[GFN1-xTB (tight binding)] rhombohedral In5Al3P8 in R3m, no. 160, R3m atomic arrangement with 38% mixed pairs: average volume per atom = 24 Å3/atom